Calculated properties

At the ωB97X-D3(BJ) level, the transition state for the gas-phase protolysis reaction Ti(NH2)I3 + NH3 → Ti(NH2)2I2 + HI (singlet path) shows a Ti-I distance (breaking bond) of 4.13 Å, a Ti-I Mayer bond order (breaking bond) of 0.07, a H-N distance (breaking bond) of 1.49 Å, a H-N Mayer bond order (breaking bond) of 0.23, a Ti-N distance (forming bond) of 1.93 Å and a Ti-N Mayer bond order (forming bond) of 0.97.
According to ωB97X-D3(BJ), the transition state for the gas-phase protolysis reaction TiF2I2 + HF → TiF3I + HI (singlet path) has a Ti-I distance (breaking bond) of 2.90 Å, a Ti-I Mayer bond order (breaking bond) of 0.59, a H-F distance (breaking bond) of 1.24 Å, a H-F Mayer bond order (breaking bond) of 0.34, a Ti-F distance (forming bond) of 1.94 Å and a Ti-F Mayer bond order (forming bond) of 0.54.